DFT results

r2SCAN shifted to the HSE06 gap predicts that Y3TaO7 (space group Cmcm) has a n∞ of 1.99, a high-frequency dielectric constant of 3.97, a real refractive index (589 nm) of 2.03, a long-wavelength birefringence of 0.054, a double refraction for 589 nm light of 0.060 and an Abbe no. of 40. HSE gives K2MnCr2Te6 (space group C2/m) a computed spin-resolved band gap (one channel) of 1.92 eV.